Calculated properties

According to PBEsol on HSE06 geometries, a pair made of Sn substituting for Hf and an O interstitial (Sn_Hf–O_i) in monoclinic HfO2 (space group P21/c, monoclinic) (charge +1, spin 1/2, about C1 symmetry, nucleus: O with 1 O at 1.37 Å and 2 Hf at 2.16 to 2.55 Å, part of the defect and with the most spin) (remark: the sign means little, as η is near 1) has an oxygen-17 quadrupole coupling constant (QCC) of 12.4 MHz.

According to DFT (PBEsol), the band of the symmetric N-C stretch of CH3 bonded to N (one mode per cell) at the reacting site before the step O-H* + (O)2Hf(C5H5)(NMe2)* → (O)3Hf(C5H5)* + HNMe2 (earlier: HfCp(NMe2)3 binds at O-H and loses NMe2 as HNMe2, then the grafted group loses NMe2 as HNMe2 to another O-H) on a-SiO2 terminated by OH at an areal density of 4.1 nm⁻² (1.5 nm² cell) (remark: not checked against measurements; one small patch, and a learned potential made the glass) has an infrared intensity I⊥ (per cell, field perpendicular to the surface plane) of 13 km/mol.

According to ωB97M-V//ωB97X-D3(BJ), the gas-phase dissociative electron attachment e⁻ + Zr(SiMe3)(OMe)3 → Zr(OMe)3 + SiMe3⁻ (remark: not checked against measurements) has a thermochemical onset at 0 K of 1.65 eV.

At the DD-r2SCAN level, Cr substituting for Ga (Cr_Ga) in GaSb-I (net spin 3 μB at charge 0 and 4 μB at charge -1) (remark: may be a broken-symmetry spin state; such values missed their lab check) shows a vertical emission energy for radiative capture of an electron by the defect in charge state 0 of 0.30 eV, a vertical optical transition energy for electron ionization at q = -1 of 0.44 eV, a vertical emission energy for radiative hole capture at charge state -1 of 0.26 eV and a vertical valence-band-to-defect transition energy, initial charge 0 of 0.41 eV.

At the level of a mean-field microkinetic model on optB88-vdW//rev-vdW-DF2 (worse than guessing on published processes), thermal ALD of HfN on Hf/N-terminated HfN(100) from HfCpCl3, then H2, then NH3 (doses: 10 Pa for 2 s then 100 Pa for 10 s then 100 Pa for 10 s, with 5 s purges) (remark: this model missed its lab check; the model lacks some of a nitride's states, so a lack of growth may be false; growth from the precursor alone may be false; the model has no sink for the precursor's carbon, so any that stays limits growth; no growth of HfN, with solid C favoured; that may be false, as this functional puts deposition too far uphill) shows a net per-cycle Hf growth at 400 °C of 0.017 atoms/nm² and a net per-cycle N growth at 400 °C of 0.023 atoms/nm².

According to r2SCAN meta-GGA, a pair made of Zr substituting for Al and Zr substituting for Al (Zr_Al–Zr_Al) in wurtzite AlN (space group P63mc, hexagonal) (in its lowest form at each charge) (remark: the spin is unsure; not checked against measurements) has a relaxation volume in charge state 0 of 18.5 Å^3, a dE_f/dε for biaxial strain in the (001) plane, tension positive, q = 0 of -550 meV/%, a strain sensitivity of the defect formation energy under [100] uniaxial tensile stress, signed minimum over orientations (q = 0) of -199 meV/% and a highest slope of formation energy vs. tensile strain among defect orientations, uniaxial stress along [100], charge 0 of -195 meV/%.

At the r2SCAN with HSE06 band edges level, Te substituting for S (Te_S) in cubic ordered ZnSe0.25S0.75 (space group P-43m, cubic) (an ordered alloy) (remark: a further charge may be stable) shows a highest stable charge state of 1 e and a lowest stable net charge of 0.00 e.

At the r2SCAN+rVV10 level, the band of the C-O stretch of CO bonded to Ni (one mode per cell) at the reacting site after the step Ni(CO)4 → Ni(CO)3* + CO* on bare Rh(111) (1.0 nm² cell) (remark: not checked against measurements; the product may have lower forms) shows an infrared intensity I⊥ (per cell, field perpendicular to the surface plane) of 480 km/mol.

According to HSE06 ΔSCF on r2SCAN+rVV10 geometries, a surface O atom (bonded to H and Zr, and to Mo of the adsorbate; 0.2 Å above the adsorbate-free surface's top heavy atom) beside intact adsorbed MoOCl4 on hydroxylated monoclinic ZrO2 (-111) facet with 4.5 μ-OH groups per nm² (coverage 0.75 per nm²) (remark: its lab check passed, but had no case like this; a bond of the surface opens) has an O 1s BE (vs. E_vac of the adsorbate-free surface, one-point calibration to experiment) of 536.46 eV and an O 1s chemical shift referenced to the substrate's own O 1s line of 1.82 eV.

At the PBE0-D3(BJ)//ωB97X-D3(BJ) level, an intermediate of the gas-phase ligand exchange TaI5 + TiCl4 → TaClI4 + TiCl3I (singlet, with both the old and the new bonds) (remark: not checked against measurements) shows an enthalpy relative to the separated reactants at 298 K of -34.0 kJ mol⁻¹.

According to r2SCAN+rVV10 on rescaled rev-vdW-DF2 geometries, F at a subsurface interstitial site of Cu(111) (the most weakly bound atom of an adsorbed layer of 5.9 F atoms/nm² (3 per cell), with the others left on the surface, most stable site up to 2.15 Å deep) (remark: the same calculation in rev-vdW-DF2 missed its lab check on pure metals; a host atom moved far off its site; metastable, as a structure with another adatom moved lies lower) has an energy relative to the adsorbed state F* of 2.45 eV.

According to LAK on r2SCAN geometries, a Zn atom (bonded to 4 O; 2.32 Å from the defect) at two interstitial H from a split H2 (charge 0; as one H on metal and a hydroxyl; the metals nearest to either H are Zn at 1.7 Å, Zn at 1.7 Å, Zn at 2.3 Å, Ga at 2.4 Å and Ga at 2.6 Å) in a-InGaZnO4 at a low density of 5.53 g/cm³ (remark: such values missed their lab check; a learned potential made the glass) has a ⁶⁷Zn C_Q of -29.1 MHz.